Crystal, Symmetry, System, Theory, Remark, Result
Si(SiH3) + F channel of gas-phase Si(SiH3)F dissociation, -, -, ωB97M-V//ωB97X-D3(BJ), not checked against measurements, 0 K bond dissociation energy 6.04 eV
hafnon (HfSiO4), -, "complex of the H interstitial and the H interstitial, charge -2, C2 symmetry, atom: the other of the defect's two H, with 2 Si as neighbours", r²SCAN, -, Einstein frequency along the stiffest axis (all other atoms fixed) 2050 cm^-1; single-atom vibrational frequency along the axis of intermediate stiffness with all other atoms frozen 1358 cm^-1; Einstein-oscillator wavenumber ν̃_E for one atom vibrating along its axis of smallest force constant in an otherwise rigid lattice 1016 cm^-1
reaction of adsorbed IrF6 with adsorbed AlH2 to form adsorbed IrF5 and AlH2F on Ir(111), -, -, harmonic transition-state theory on optB88-vdW//rev-vdW-DF2, "the same calculation in rev-vdW-DF2 missed its lab check on barriers; a bond is so stretched that an adsorbate may be little more than its pieces; a lower path, on which other bonds change too, may exist", "log10 of the forward rate constant in s⁻¹ at 200 °C, per site at unit coverages 10.0; log10 of the forward rate constant in s⁻¹ at 300 °C, per site at unit coverages 10.4; log10 of the forward rate constant in s⁻¹ at 400 °C, per site at unit coverages 10.7; log10 of the reverse reaction rate per site in s⁻¹ at unit coverages and 300 °C -16.3"
2×1-reconstructed clean Si(001) surface at −3.0% biaxial in-plane strain, -, "reaction PH3(g) → PH2* + H* (dissociative adsorption) at the two atoms of one dimer (bare Si and bare Si), 2.22 nm² cell", HSE06-D3(BJ)//r²SCAN+rVV10, not checked against measurements, precursor-state adsorption energy before reaction (negative = bound) -1.47 eV; product energy referenced to the separated reactants -2.38 eV
"SiO2 (amorphous, 4.1 surface F per nm²)", -, "tricarbonyl(trimethylenemethane)ruthenium adsorbed, 1.45 nm² cell", HSE06-D3(BJ)//r²SCAN+rVV10, not checked against measurements; one patch of a glass that a learned potential made; the slab has a lower form, "adsorption energy for molecular (undissociated) adsorption, negative if favorable -0.78 eV"
gas-phase reaction Ta(NEtMe)5 + HF → TaF(NEtMe)4 + HNEtMe, -, -, PBE0-D3(BJ), -, absolute value of the TS imaginary frequency 207 cm^-1; d(F-H) of the breaking bond in the transition state 1.182 Å; d(Ta-N) of the breaking bond in the transition state 2.225 Å; internuclear distance of the partially formed N-H bond in the activated complex 1.217 Å; internuclear distance of the partially formed Ta-F bond in the activated complex 2.948 Å
Si–O bond scission by HF in water for the SiH(OH)2–OSiH3 cluster model of hydrogen silsesquioxane (HSQ), -, "3 further explicit waters, etchant at 1 mol/L, associative path", DLPNO-CCSD(T)/CBS//B3LYP-D4 plus ωB97M-V/SMD solvation, this method missed its lab check; the change with temperature is unreliable, log10 of the Eyring rate constant per bond (s⁻¹) at 80 °C and 1 M etchant 2.1
polar orthorhombic (Pca21) Hf0.5Zr0.5O2 with Ga on 12.5% of the cation sites and compensating vacancies on 3.12% of the O sites, -, "stress-free, one quasi-random Hf14Zr14Ga4O62 cell", r²SCAN+rVV10, not checked against measurements, direction-averaged optical permittivity 4.73
otherwise H-covered Si(001)-2×1, -, "reaction SiH2CH3* + H* → SiH2* + CH4(g) (elimination from an adsorbed fragment; the group's CH3 leaves with the other site's H) at the two atoms of one dimer (Ge-SiH2CH3 and Ge-H), 2.36 nm² cell", transition-state theory on ωB97M-V//r²SCAN+rVV10, not checked against measurements, base-10 logarithm of the barrier-crossing rate constant in s⁻¹ at 400 °C -7.7; base-10 logarithm of the barrier-crossing rate constant in s⁻¹ at 600 °C -3.0; base-10 logarithm of the barrier-crossing rate constant in s⁻¹ at 800 °C -0.1; base-10 logarithm of the barrier-crossing rate constant in s⁻¹ at 1000 °C 2.0
the aqueous cleavage of the Si-N bond of Si(NH2)3-NHBH2 (a cluster model of SiBN) by water, -, "3 further explicit waters, in pure water, an alternative to the lowest path found, associative path", PBE0-D3(BJ)/SMD//B3LYP-D4, this method missed its lab check; ωB97M-V's Si-N barriers are far below those from measured etch rates, Gibbs free energy barrier at 25 °C (largest rise from the reactants or any preceding minimum) 102.0 kJ mol⁻¹
Bi_4 cluster on the clean distorted cubic TaN(100) surface, -, unreacted with the surface, GGA-PBEsol, "the same calculation in r2SCAN+rVV10 missed its lab check; a soft, vacancy-free slab, unlike the real crystal", energy of the heaped or upright form less the flat-lying form 0.88 eV
junction of two C54 TiSi2(001) slabs with an interlayer of 3.4 carbon atoms per nm², -, "listed from the bottom up, close-packed rows parallel, with a the shortest axis and c the longest", r²SCAN, an idealized interface, σ_Bader(C) -9.1 e/nm²
atomistic model 4 of SiO2 on the basal planes of 4H-SiC, -, C atom (bonded to 1 C at 1.64 Å and 3 Si at 1.91 to 1.93 Å; 1.3 Å into the 4H-SiC from the interface at the Si face (0001) of 4H-SiC) in a stack, HSE06 ΔSCF, atoms' shifts narrowly missed their lab check; one small model of the interface, EB − ⟨EB⟩ for C 1s (average taken inside the 4H-SiC) 0.74 eV
zinc-blende AlP, F-43m, F interstitial, r²SCAN with HSE06 band edges, a lower state may be missing, highest thermodynamically stable charge state 1 e; lowest charge state that is stable -1 e
InGaZnO4 in the amorphous phase, -, "O atom (bonded to 3 In and 1 Ga; 2.42 Å from the defect) at interstitial H (charge -1; as H on metal; nearest metals In at 1.7 Å, Ga at 2.4 Å, In at 2.6 Å, In at 3.1 Å and In at 3.2 Å)", HSE06 on r²SCAN geometries, "such values missed their lab check; a learned potential made the glass; usually not the lowest form at this charge; the sign means little, as η is near 1", C_Q (e²qQ/h) of ¹⁷O 3.14 MHz
the gas-phase dissociation ZrF4(SMe2)⁻ (in loosely held pieces) → ZrF3(SMe2)⁻ + F, -, -, ωB97M-V//ωB97X-D3(BJ), not checked against measurements; a ground state's spin is unsure, ΔE_diss(0 K) 6.88 eV
the reactant complex of the gas-phase reaction HfCpCl3 + cyclo[OSiH2OSiH2] → Hf(OSiH2OSiH2Cl)CpCl2, -, singlet; second reactant: a molecular model of a siloxane ring of two Si; surface modeled: silica, ωB97X-D3(BJ), -, Hf-Cl internuclear distance for the bond broken in going from reactants to products 2.46 Å; Hf-Cl Mayer bond order (bond broken by the reaction) 0.82; Si-O internuclear distance for the bond broken in going from reactants to products 1.71 Å; Si-O Mayer bond order (bond broken by the reaction) 0.83; separation of the hafnium and oxygen atoms between which the reaction forms a bond 2.18 Å; Mayer bond order of the new Hf–O bond made by the reaction 0.40
non-crystalline Ga-Zn oxide of metal composition Ga:Zn = 5:1, -, "Zn atom (bonded to 4 O; 3.25 Å from the defect) at interstitial H (charge -1; as H on metal; nearest metals Ga at 1.6 Å, Ga at 2.1 Å, Ga at 3.0 Å, Ga at 3.1 Å and Zn at 3.3 Å)", r²SCAN, "not checked against measurements; a learned potential made the glass; usually not the lowest form at this charge; includes a lasting rearrangement of the glass; without the cell's charged background, about 0.2 eV higher per unit of positive charge; with the core hole its sign may differ", "Zn 1s BE shift (initial state only) vs. mean Zn BE of the defect-free film 0.35 eV; Zn 1s binding energy shift without final-state effects, relative to the same atom in the absence of the defect 0.07 eV"
decomposition of surface-bound CH3C(O)NCH to surface-bound CH3C(O)NC and hydrogen adatom on Cu(111), -, -, harmonic transition-state theory on r²SCAN+rVV10//rev-vdW-DF2, the same calculation in rev-vdW-DF2 missed its lab check on barriers, "log10(k1/s⁻¹), forward step, T = 200 °C 6.4; log10(k1/s⁻¹), forward step, T = 300 °C 7.8; log10(k1/s⁻¹), forward step, T = 400 °C 8.8; log10 of the reverse reaction rate per site in s⁻¹ at unit coverages and 300 °C 6.5"
the gas-phase ion-pair formation e⁻ + ZrOI → ZrI⁺ + O⁻ + e⁻, -, -, PBE0-D3(BJ)//ωB97X-D3(BJ), not checked against measurements, thermodynamic energy threshold E_thr at 0 K 12.77 eV
c-BAs, -, "F replacing As, charge -1, 1 unpaired electron, F relaxed off the site, no free-carrier scattering, 1e20 defects/cm³", HSE06 (partly with r²SCAN force constants) + T-matrix and Boltzmann transport, the same calculation in r2SCAN missed its lab check on dopants that give free carriers; leaves out scattering by the defect's spin or reorientation, "avg. phonon-defect scattering rate (ΔIFC only, f = 1.5 THz) 1.2 ns⁻¹; avg. phonon-defect scattering rate (ΔIFC only, f = 2 THz) 16 ns⁻¹; avg. phonon-defect scattering rate (ΔIFC only, f = 3 THz) 35 ns⁻¹; avg. phonon-defect scattering rate (ΔIFC only, f = 4 THz) 110 ns⁻¹; avg. phonon-defect scattering rate (ΔIFC only, f = 6 THz) 82 ns⁻¹; avg. phonon-defect scattering rate (ΔIFC only, f = 8 THz) 83 ns⁻¹"
SiMe3(OEt) adsorbed on bare α-MoO3(010), -, "coverage 0.77 per nm², reacted: split into SiC4H11O (on O) and CH3O (with O from the surface, unbound), 1 Si-C bond opened", RPBE-D3//r²SCAN+rVV10, not checked against measurements; other products may be lower, "ΔE_ads, reactive, from the gas phase (exothermic < 0) -0.39 eV"
NH adsorbed on a bare anatase TiO2(101) slab, -, "coverage 0.86 per nm², intact", r²SCAN+rVV10, not checked against measurements; a bond of the surface opens, ΔE_ads (negative means binding) -1.84 eV
monoclinic (P21/c) HfO2 with B on 6.25% of the cation sites and compensating vacancies on 1.56% of the O sites, -, "stress-free, one quasi-random Hf30B2O63 cell", r²SCAN, not checked against measurements, computed band gap (counting any defect levels) 4.53 eV
"ZrO2:Al (Pca2₁, 12.5% cation-site substitution, 3.12% of O sites vacant for charge balance)", -, "stress-free, one quasi-random Zr28Al4O62 cell, uniform polarization reversal with oxygen crossing the cation planes, through Pbcm", r²SCAN, not checked against measurements; the polar phase is strongly distorted, "switching barrier Eb 171.2 meV per formula unit; reaction energy of polarization switching, E_final − E_initial, without dopant rearrangement 22.9 meV per formula unit; spontaneous polarization Ps (half the switched charge along c) 81.3 μC/cm²"
Co(0001) (clean surface), -, "inhibitor layer of aniline (bound by aniline → C6H6N* + ½ H2), 1.47 nm² cell", r²SCAN+rVV10, this method missed its lab check on layers' densities and losses, "ΔE_rxn per added molecule, 0 → 0.7 nm⁻² -1.77 eV; ΔE_rxn per added molecule, 0.7 → 1.4 nm⁻² -1.23 eV; ΔE_rxn per added molecule, 1.4 → 2 nm⁻² -0.99 eV; ΔE_rxn per added molecule, 2 → 2.7 nm⁻² -0.43 eV"
reaction Al(CH3)2Cl2* + Ir(CO)3* → Ir(CH3)(CO)3* + Al(CH3)Cl2* on the Al/Ir-terminated IrAl(110) surface, -, -, RPBE//rev-vdW-DF2, further bonds break past the saddle, activation energy relative to the separately adsorbed reactants 1.14 eV
"amorphous mixed oxide of indium, gallium and zinc in the atomic proportions 2:1:1", -, "O atom (bonded to 2 In and 1 Ga; to 3 In and 1 Ga without the defect; 3.72 Å from the defect) at an O vacancy (charge +2; the missing O was bonded to 3 In and 1 Zn; nearest metals Zn at 2.1 Å, In at 2.2 Å, In at 2.8 Å, In at 2.9 Å and Ga at 3.1 Å)", LAK on r²SCAN geometries, such values missed their lab check; a learned potential made the glass; includes a lasting rearrangement of the glass, C_Q (e²qQ/h) of ¹⁷O 3.76 MHz
4H-SiC, -, "Ta interstitial, 4H polytype, charge -1, atom: Ta with 6 C at 2.21 to 2.38 Å and 6 Si at 2.27 to 2.41 Å, part of the defect", r²SCAN ΔSCF, "such values missed their lab check, which had only other elements; the frozen core may make Ta's shifts 10 to 20% too large", "Ta 4f core-level shift with respect to Ta_Si in the +1 charge state -4.71 eV; Ta 4f BE shift due to initial-state effects, relative to the Ta-on-Si defect at q = +1 -4.41 eV; core-hole screening contribution to the Ta 4f binding-energy shift with respect to substitutional Ta_Si with charge +1 -0.30 eV"
"amorphous mixed oxide of indium, gallium and zinc in the atomic proportions 4:1:1", -, "O atom (bonded to 4 In; 2.77 Å from the defect) at an O vacancy holding one H (charge +1; as H on metal; the missing O was bonded to 4 In; nearest metals In at 2.0 Å, In at 2.1 Å, In at 2.2 Å, In at 2.8 Å and In at 3.7 Å)", r²SCAN, "not checked against measurements; a learned potential made the glass; without the cell's charged background, about 0.2 eV higher per unit of positive charge; with the core hole its sign may differ", "O 1s BE shift (initial state only) vs. mean O BE of the defect-free film 0.01 eV; O 1s binding energy shift without final-state effects, relative to the same atom in the absence of the defect 0.23 eV"
sodium interstitial in amorphous ZrSiO4, -, "charge +1, mean over cells' lowest sites", r²SCAN, this method missed its lab check; a learned potential made the glass, distance between Na and the closest atom 2.25 Å
Ta_4 on graphene, -, unreacted with the surface, rev-vdW-DF2, the same calculation in r2SCAN+rVV10 missed its lab check, energy of the heaped or upright form less the flat-lying form -1.04 eV